According to r²SCAN+D3(BJ), P_S (next to 3 Mo) in TaMoSSe₃ (space group P3m1, #156) (1 out of 6) has a DOS within ~0.4 eV of E_F of 0.422 states/eV per atom.
According to AM05, Ir3Al4 (space group R-3m) has a DOS within ~0.4 eV of E_F of 0.398 states/eV per atom.
According to DFT-PBEsol, Sr substituting for Ba in Ba2ScPd4Sb3 (space group C222) (1 in 6) has a DOS within ~0.4 eV of E_F of 0.555 states/eV per atom.
According to BEEF-vdW, Ge_Si in Fe₂Si (space group P3̄m1, #164) (1 out of 12) has a DOS within ~0.4 eV of E_F of 0.637 states/eV per atom, a spin polarisation in the vicinity of the Fermi level of 27.27 %, a net spin magnetisation per cell of 24.17 μB and a largest local spin magnetic moment μ_spin of 2.559 μB.
At the r²SCAN+SOC level, Y_Sc (6-fold site) in Sc₄ZnN₃ (space group P6₃/mmc, #194) (x_Y = 4.17%) shows a DOS within ~0.4 eV of E_F of 0.368 states/eV per atom.
According to DFT-r2SCAN, neutral Hᵢ in Ta₂V₃Sn (space group P6₃/mmc, #194) (supercell of 36 atoms) has a DOS within ~0.4 eV of E_F of 1.006 states/eV per atom.
At the HISS level, Pd_Pt in Pt₂Cu₅Ge (space group Pbam, #55) (1 out of 8) shows a DOS within ~0.4 eV of E_F of 0.221 states/eV per atom.
According to WC, Mn_Cu in Pt₂CuAl (space group P4/mmm, #123) (x_Mn = 25%) has a DOS within ~0.4 eV of E_F of 0.255 states/eV per atom, a spin polarisation in the vicinity of the Fermi level of -19.70 %, a net spin magnetisation per cell of 4.122 μB and a largest local spin magnetic moment μ_spin of 3.522 μB.
At the HISS level, 4H-Ag (space group P63/mmc) shows a DOS within ~0.4 eV of E_F of 0.231 states/eV per atom.
According to DFT-r2SCAN, Pt_Pd (site 2 of 3) in Pd₃Au₂Cu₃ (space group Pmmm, #47) (1 out of 12) has a DOS within ~0.4 eV of E_F of 0.468 states/eV per atom.
According to vdW-DF-C09, Ag_Ru in Ru (x_Ag = 4.17%) has a DOS within ~0.4 eV of E_F of 0.888 states/eV per atom.
At the DFT-HSE06 level, Pd_Ni in Ti₂NiB₂ (space group P4/mbm, #127) (1 out of 8) shows a DOS within ~0.4 eV of E_F of 0.373 states/eV per atom.
According to DFT-PBEsol, YbPdCu₄ (space group F4̄3m, #216) has a DOS within ~0.4 eV of E_F of 2.285 states/eV per atom.
At the BEEF-vdW level, Y₆CSe₃S₂ (space group C2/m, #12) shows a DOS within ~0.4 eV of E_F of 0.365 states/eV per atom.
According to DFT-r2SCAN, neutral Hᵢ in CrMnFeGa (space group F4̄3m, #216) (supercell of 32 atoms) has a DOS within ~0.4 eV of E_F of 0.703 states/eV per atom.
At the DFT-r2SCAN level, Pb substituting for Rh in L12 TaRh3 (space group Pm-3m) (1 in 24) shows a DOS within ~0.4 eV of E_F of 0.534 states/eV per atom.